DFT results

According to r²SCAN, P on N's site next to interstitial Ga in wurtzite GaN (space group P63mc) (charge +1) (remark: such values missed their lab check, which had only other elements) has an initial-state ΔBE(Ga 2p) vs. defect-free crystal (single atom at r = 3.2 Å from defect center) of 0.93 eV and an initial-state ΔBE(Ga 2p) vs. defect-free crystal (single atom at r = 3.4 Å from defect center) of 0.71 eV.